Calculated properties

Compound  Symmetry  Functional  Result
N1 V2  Pnnm  r2SCAN  net magnetic moment 0.00 μB per atom
C1 Hf1 N1 Ta1  P4/mmm  PBEsol  resistivity at 300 K 15.2 μΩ cm
Ca1 Li1 Si1  P6̄m2  r2SCAN+rVV10  volume 20.8 Å³ per atom
Cl6 K1 Nb1  F4̄3m  r2SCAN+rVV10  volume 29.1 Å³ per atom